First-principles data

HSE06 run on MgO [Fm-3m], vacancy of Mg, charge -1, spin 1/2, about C4v symmetry, nucleus: Mg with 6 O at 2.01 to 2.22 Å, 2.22 Å from the atom with the most spin (remark: HSE06, which gave the structure, may spread the hole too far) finished: quadrupole coupling eQVzz/h of ²⁵Mg = 5.81 MHz, field-gradient asymmetry η = 0.00, net spin on the atom (in its Voronoi cell) = 0.008 electrons, net s spin on the atom (in its PAW sphere) = -0.002 electrons, net p spin on the atom (in its PAW sphere) = 0.001 electrons, net d spin on the atom (in its PAW sphere) = 0.003 electrons
HSE06 run on cubic indium sesquioxide, pair made of magnesium incorporated on the indium sublattice and a missing indium atom (MgIn–VIn), charge 0, spin 1, on the In site with 6 O at a mean 2.18 Å and the In site with 6 O at a mean 2.19 Å, about C1 symmetry, nucleus: Mg with 5 O at 2.00 to 2.16 Å, part of the defect, 2.84 Å from the atom with the most spin finished: quadrupole coupling eQVzz/h of ²⁵Mg = 9.24 MHz, field-gradient asymmetry η = 0.15, net spin on the atom (in its Voronoi cell) = 0.002 electrons
HSE06 run on low quartz (silicon dioxide), magnesium incorporated on the silicon sublattice (MgSi), charge -1, spin 1/2, about C1 symmetry, nucleus: Mg with 4 O at 1.84 to 2.01 Å, part of the defect, 2.01 Å from the atom with the most spin (remark: HSE06, which gave the structure, may spread the hole too far) finished: quadrupole coupling eQVzz/h of ²⁵Mg = 18.1 MHz, field-gradient asymmetry η = 0.31, net spin on the atom (in its Voronoi cell) = -0.007 electrons, net s spin on the atom (in its PAW sphere) = -0.001 electrons, net p spin on the atom (in its PAW sphere) = -0.002 electrons, net d spin on the atom (in its PAW sphere) = -0.001 electrons